{"formula": "LaCr2Ge2C", "sg": "P4/mmm", "xc": "GGA-PBEsol", "net magnetic moment μ [μB/atom]": 0.17}
{"formula": "NaVNiAs2", "sg": "I-4m2", "xc": "GGA-PBEsol", "near-Fermi-level density of states (DOS, window half-width ≈ 0.2 eV) [states/eV per atom]": 0.496, "Hill-averaged shear modulus G_H [GPa]": 18.01, "Hill Young's modulus E_H [GPa]": 47.54, "C11 [GPa]": 84.64, "C12 [GPa]": 60.27, "C13 [GPa]": 36.10}
{"formula": "BaCuIn", "sg": "P-6m2", "xc": "r2SCAN+rVV10", "heat of formation [eV atom⁻¹]": -0.24}
{"formula": "Ca3AgAl3Sn2", "sg": "P-62m", "xc": "PET-OMAD-S (machine-learned potential)", "atomic volume [Å^3/atom]": 22.8}
{"formula": "CuMn2InS4", "sg": "I-42m", "case": "on the lattice of CuMn2InSe4", "xc": "r2SCAN+rVV10", "largest on-site spin moment [Bohr magnetons]": 4.438}
{"formula": "Sc4La3BiO12", "sg": "P1", "case": "+2% biaxial strain in the (001) plane, other dimensions held", "xc": "r²SCAN", "ε_s": 43.1}
{"formula": "YPt", "sg": "Pm-3m", "xc": "GGA-PBEsol", "calculated E_gap [eV]": 0.00}
{"formula": "PtCu", "sg": "P4mm", "xc": "r²SCAN", "atomic volume [Å^3/atom]": 13.4}
{"formula": "Mg3Zn3S4Te2", "sg": "P3m1", "xc": "TPSS", "calculated E_gap [eV]": 0.39}
{"formula": "PtZr2S3Se3", "sg": "P3m1", "xc": "rVV10", "lowest optical-branch frequency at the BZ center (negative for an imaginary mode) [cm⁻¹]": 23.17}
{"formula": "Ga4P2AsSb", "sg": "P3m1", "case": "+1% uniaxial strain along [1-100]", "xc": "r²SCAN", "lowest optical-branch frequency at the BZ center (negative for an imaginary mode) [cm⁻¹]": 44.27}
{"formula": "monoclinic aluminum niobate", "xc": "r²SCAN", "remark": "without LO-TO splitting", "top zone-centre optical mode [cm⁻¹]": 942}